{"formula": "amorphous mixed oxide of indium, gallium and zinc in the atomic proportions 3:1:2", "case": "metal with a share of the trapped electrons at interstitial H (charge -1; with two electrons trapped on metals)", "xc": "LAK ΔSCF on r2SCAN geometries", "remark": "not checked against measurements; a learned potential made the glass; without the cell's charged background, about 0.2 eV higher per unit of positive charge; most sites may ionize in a larger cell; some sites aren't minima in HSE06; some sites include a lasting rearrangement of the glass; most sites are probably less stable than at charge +1", "In 3d core-level shift (CLS) averaged over 28 In sites and referenced to the mean In binding energy in the defect-free film [eV]": -0.45, "minimum In 3d core-level binding-energy shift over 28 In sites (relative to the In mean in the defect-free film) [eV]": -1.18, "In 3d core-level binding energy shift relative to the In average in the defect-free film (maximum over 28 sites where the atom is In) [eV]": 0.00, "average In 3d binding energy shift of the 10 In atoms coordinated by 3 O, with respect to the In average in the defect-free film [eV]": -0.48, "average In 3d binding energy shift of the 12 In atoms coordinated by 4 O, with respect to the In average in the defect-free film [eV]": -0.42, "average In 3d binding energy shift of the 6 In atoms coordinated by 5 O, with respect to the In average in the defect-free film [eV]": -0.47}
{"formula": "InGaZnO4", "sg": "P2/m, no. 10", "case": "Zn_In, Ga and Zn ordered in rows, charge -1, on the In site with 6 O at 2.15 to 2.21 Å, atom: In with 6 O at 2.16 to 2.24 Å, 3.2 Å from the defect", "xc": "PBEsol ΔSCF on r2SCAN geometries", "remark": "such values missed their lab check, which had only other elements", "In 3d binding energy shift with respect to the corresponding site in the pristine bulk [eV]": -0.36, "ΔEB(In 3d) relative to the perfect-crystal In site average [eV]": -0.34}
{"formula": "amorphous mixed oxide of indium, gallium and zinc in the atomic proportions 1:3:2", "case": "In atom (with a share of the trapped electrons; neighbours O at 2.14 and 2.43 Å; nearest metal Ga at 3.01 Å; 2.57 Å from the defect) at interstitial H (charge -1; as a hydroxyl; nearest metals Ga at 2.4 Å, Ga at 2.4 Å, In at 2.6 Å, In at 2.6 Å and Ga at 3.0 Å)", "xc": "HSE06 ΔSCF on r2SCAN geometries", "remark": "not checked against measurements; a learned potential made the glass; it may ionize in a larger cell; metals trap two of the electrons, and in HSE06 such forms are almost never as stable as charge +1; without the cell's charged background, about 0.2 eV higher per unit of positive charge", "ΔBE(In 3d) relative to the In mean in the defect-free film [eV]": -0.64}
{"formula": "non-crystalline In-Ga oxide of metal composition In:Ga = 1:1", "case": "In atom (neighbours O at 2.05, 2.09, 2.16, 2.22 and 2.23 Å; nearest metal In at 3.29 Å; 1.92 Å from the defect) at an O vacancy (charge +2; the missing O was bonded to 3 In; nearest metals In at 1.9 Å, In at 2.3 Å, In at 2.4 Å, In at 3.1 Å and Ga at 3.2 Å)", "xc": "r2SCAN ΔSCF", "remark": "not checked against measurements; a learned potential made the glass; without the cell's charged background, about 0.2 eV higher per unit of positive charge", "ΔBE(In 3d) relative to the In mean in the defect-free film [eV]": 0.16}
{"formula": "non-crystalline In-Zn oxide of metal composition In:Zn = 5:1", "case": "In atom (with a share of the trapped electrons; neighbours O at 2.10, 2.19, 2.32, 2.34 and 2.47 Å; nearest metal In at 2.84 Å; 2.22 Å from the defect) at an O vacancy (charge 0; the missing O was bonded to 4 In; nearest metals In at 2.1 Å, In at 2.2 Å, In at 2.6 Å, In at 2.7 Å and Zn at 3.3 Å)", "xc": "LAK ΔSCF on r2SCAN geometries", "remark": "not checked against measurements; a learned potential made the glass; the structure isn't a minimum in HSE06", "ΔBE(In 3d) relative to the In mean in the defect-free film [eV]": -0.23}
{"formula": "amorphous mixed oxide of indium, gallium and zinc in the atomic proportions 4:1:1", "case": "metal atom (of those within 4 Å) whose 1s level changes most at interstitial H (charge +1)", "xc": "r2SCAN ΔSCF", "remark": "not checked against measurements; a learned potential made the glass; without the cell's charged background, about 0.2 eV higher per unit of positive charge; some sites aren't minima in HSE06; some sites include a lasting rearrangement of the glass", "In 3d core-level shift (CLS) averaged over 13 In sites and referenced to the mean In binding energy in the defect-free film [eV]": 0.14, "minimum In 3d core-level binding-energy shift over 13 In sites (relative to the In mean in the defect-free film) [eV]": -0.39, "In 3d core-level binding energy shift relative to the In average in the defect-free film (maximum over 13 sites where the atom is In) [eV]": 0.53, "average In 3d binding energy shift of the 6 In atoms coordinated by 5 O, with respect to the In average in the defect-free film [eV]": 0.13, "average In 3d binding energy shift of the 7 In atoms coordinated by 6 O, with respect to the In average in the defect-free film [eV]": 0.14}
{"formula": "cubic In2O3", "case": "N_O–Ge_In, charge 0, on the In site with 6 O at 2.18 Å, atom: In with 1 N at 2.15 Å and 5 O at 2.15 to 2.26 Å, 2.1 Å from the defect", "xc": "HSE06 ΔSCF on r2SCAN geometries", "remark": "such values missed their lab check, which had only other elements", "In 3d binding energy shift with respect to the corresponding site in the pristine bulk [eV]": -0.29, "ΔEB(In 3d) relative to the perfect-crystal In site average [eV]": -0.27}
{"formula": "non-crystalline In-Zn oxide of metal composition In:Zn = 1:1", "case": "In atom (with a share of the trapped electrons; neighbours O at 2.18, 2.26, 2.26, 2.34 and 2.43 Å; nearest metal In at 2.80 Å; 2.59 Å from the defect) at interstitial H (charge -1; as a hydroxyl; nearest metals In at 2.6 Å, In at 2.6 Å, Zn at 2.7 Å, In at 2.7 Å and Zn at 2.7 Å)", "xc": "LAK ΔSCF on r2SCAN geometries", "remark": "not checked against measurements; a learned potential made the glass; the structure isn't a minimum in HSE06; it may ionize in a larger cell; metals trap two of the electrons, and in HSE06 such forms are almost never as stable as charge +1; includes a lasting rearrangement of the glass; without the cell's charged background, about 0.2 eV higher per unit of positive charge", "ΔBE(In 3d) relative to the In mean in the defect-free film [eV]": -0.04}
{"formula": "amorphous mixed oxide of indium, gallium and zinc in the atomic proportions 1:1:4", "case": "In atom (neighbours O at 2.16, 2.18, 2.21, 2.26, 2.35 and 2.39 Å; nearest metal Ga at 3.12 Å; 2.72 Å from the defect) at interstitial H (charge +1; as a hydroxyl; nearest metals Zn at 2.5 Å, Zn at 2.5 Å, In at 2.6 Å, Zn at 2.7 Å and In at 2.7 Å)", "xc": "r2SCAN ΔSCF", "remark": "not checked against measurements; a learned potential made the glass; includes a lasting rearrangement of the glass; without the cell's charged background, about 0.2 eV higher per unit of positive charge", "ΔBE(In 3d) relative to the In mean in the defect-free film [eV]": 0.67}
{"formula": "amorphous In-Ga oxide (In:Ga = 1:2)", "case": "In atom (neighbours O at 2.19, 2.21, 2.23, 2.28 and 2.30 Å; H at 1.87 Å; nearest metal Ga at 3.14 Å; 1.87 Å from the defect) at interstitial H (charge -1; as H on metal; nearest metals In at 1.9 Å, In at 1.9 Å, Ga at 2.7 Å, Ga at 2.8 Å and Ga at 3.3 Å)", "xc": "HSE06 ΔSCF on r2SCAN geometries", "remark": "not checked against measurements; a learned potential made the glass; usually not the lowest form at this charge; without the cell's charged background, about 0.2 eV higher per unit of positive charge", "ΔBE(In 3d) relative to the In mean in the defect-free film [eV]": 0.29}
{"formula": "amorphous In-Ga-Zn oxide (In:Ga:Zn = 2:1:1)", "case": "In atom (neighbours O at 2.05, 2.06, 2.10, 2.26 and 2.27 Å; nearest metal Ga at 3.20 Å), defect-free, quenched sample 1", "xc": "LAK ΔSCF on r2SCAN geometries", "remark": "not checked against measurements; a learned potential made the glass", "ΔBE(In 3d) relative to the In mean in the defect-free film [eV]": 0.13}
{"formula": "amorphous mixed oxide of indium, gallium and zinc in the atomic proportions 10:1:1", "case": "In atom (with a share of the trapped electrons; neighbours O at 2.09, 2.15, 2.34 and 2.37 Å; nearest metal Zn at 3.14 Å; 1.75 Å from the defect) at an O vacancy (charge 0; the missing O was bonded to 2 In and 1 Zn; nearest metals In at 1.7 Å, In at 1.9 Å, Zn at 2.1 Å, In at 3.4 Å and In at 3.5 Å)", "xc": "LAK ΔSCF on r2SCAN geometries", "remark": "not checked against measurements; a learned potential made the glass; it may ionize in a larger cell", "ΔBE(In 3d) relative to the In mean in the defect-free film [eV]": -0.88}
{"formula": "amorphous mixed oxide of indium, gallium and zinc in the atomic proportions 2:1:2", "case": "In atom (neighbours O at 2.11, 2.18, 2.18, 2.39, 2.40 and 2.44 Å; nearest metal Zn at 3.06 Å; 2.57 Å from the defect) at an O vacancy (charge +2; the missing O was bonded to 2 In, 1 Ga and 1 Zn; nearest metals Ga at 2.1 Å, Zn at 2.4 Å, In at 2.4 Å, In at 2.6 Å and Ga at 3.2 Å)", "xc": "LAK ΔSCF on r2SCAN geometries", "remark": "not checked against measurements; a learned potential made the glass; without the cell's charged background, about 0.2 eV higher per unit of positive charge", "ΔBE(In 3d) relative to the In mean in the defect-free film [eV]": 0.84}
{"formula": "a-HfO2-coated a-InGaZnO4", "case": "In atom (bonded to 6 O at 2.05 to 2.38 Å; 5.5 Å into the amorphous InGaZnO4 from the interface) in a stack", "xc": "HSE06 ΔSCF", "remark": "atoms' shifts narrowly missed their lab check; one small model of the interface", "core-level shift (CLS) of In 3d from its mean binding energy at interior sites of the amorphous InGaZnO4 [eV]": -0.02}
{"formula": "amorphous In-Ga-Zn oxide (In:Ga:Zn = 4:2:3)", "case": "In atom (neighbours O at 2.06, 2.09, 2.25 and 2.49 Å; H at 1.82 Å; nearest metal Zn at 3.28 Å; 1.82 Å from the defect) at interstitial H (charge -1; as H on metal; nearest metals In at 1.8 Å, In at 2.0 Å, Ga at 2.8 Å, Zn at 3.3 Å and Zn at 3.4 Å)", "xc": "HSE06 ΔSCF on r2SCAN geometries", "remark": "not checked against measurements; a learned potential made the glass; usually not the lowest form at this charge; includes a lasting rearrangement of the glass; without the cell's charged background, about 0.2 eV higher per unit of positive charge", "ΔBE(In 3d) relative to the In mean in the defect-free film [eV]": 0.23}
{"formula": "amorphous In-Zn oxide (In:Zn = 1:5)", "case": "In atom (with a share of the trapped electrons; neighbours O at 2.09, 2.18, 2.24 and 2.38 Å; nearest metal In at 2.80 Å; 2.05 Å from the defect) at an O vacancy holding one H (charge -1; as H on metal; the missing O was bonded to 3 In; nearest metals In at 2.1 Å, In at 2.1 Å, In at 2.3 Å, In at 3.5 Å and Zn at 3.5 Å)", "xc": "HSE06 ΔSCF on r2SCAN geometries", "remark": "not checked against measurements; a learned potential made the glass; it may ionize in a larger cell; metals trap two of the electrons, and in HSE06 such forms are almost never as stable as charge +1; without the cell's charged background, about 0.2 eV higher per unit of positive charge", "ΔBE(In 3d) relative to the In mean in the defect-free film [eV]": -0.61}
{"formula": "non-crystalline In-Zn oxide of metal composition In:Zn = 2:1", "case": "In atom (with a share of the trapped electrons; neighbours O at 2.08, 2.13 and 2.13 Å; nearest metal In at 2.71 Å; 3.49 Å from the defect) at interstitial H (charge -1; as a hydroxyl; nearest metals Zn at 2.2 Å, In at 2.6 Å, Zn at 2.9 Å, In at 3.1 Å and In at 3.1 Å)", "xc": "HSE06 ΔSCF on r2SCAN geometries", "remark": "not checked against measurements; a learned potential made the glass; the structure isn't a minimum in HSE06; it may ionize in a larger cell; metals trap two of the electrons, and in HSE06 such forms are almost never as stable as charge +1; includes a lasting rearrangement of the glass; without the cell's charged background, about 0.2 eV higher per unit of positive charge", "ΔBE(In 3d) relative to the In mean in the defect-free film [eV]": -0.04}